{"formula": "Ti-Ta-Mo compound Ti2TaMo3", "sg": "No. 99", "case": "(110) surface plane, 8.9 Å film", "xc": "DFT-PBEsol", "surface energy per unit area [J m-2]": 2.5}
{"formula": "Ti-Au compound Ti2Au", "sg": "No. 139", "case": "(001) surface plane, 5.6 Å film", "xc": "r²SCAN+rVV10", "remark": "doubtful: it includes the strain energy of another functional's geometry", "surface energy per unit area [J m-2]": 3.1}